According to PBEsol, HfTiWPd (P4mm) has a volume of 17 Å³/atom. At the PET-OMat-S (machine-learned potential) level, MgCu2GeTe4 (I-42m) shows a min. optical phonon freq. at Γ (imag. as negative) of 45.32 1/cm. According to PBEsol, triclinic ScYZnSSe3 (#1) (on the lattice of ZnScInSSe3) has a static dielectric constant of 10. According to r2SCAN, hexagonal TlY2CsSe4 (#187) (-1% uniaxial strain along [0001]) has a static dielectric constant of 14. At the PET-OMat-S (machine-learned potential) level, rhombohedral In3Mg2 (#166) shows a min. optical phonon freq. at Γ (imag. as negative) of 33.20 1/cm. At the PBEsol level, trigonal K2CsI3 (#164) shows an elastic constant C13 of 9.46 GPa, an elastic constant C33 of 15.87 GPa, an elastic constant C44 of 9.29 GPa, a polycrystalline Poisson's ratio ν (Hill average) of 0.293, a polycrystalline P-wave velocity of 2.308 km s⁻¹ and a polycrystalline transverse sound velocity of 1.249 km s⁻¹. At the r2SCAN level, rhombohedral Zn4CdS2Te3 (#160) (-1.6% biaxial strain in the (10-10) plane) shows a min. optical phonon freq. at Γ (imag. as negative) of 26.88 1/cm. According to DD-RSH-CAM, ZnIn2SiO6 (R-3) has a theoretical band gap Eg of 4.7 eV.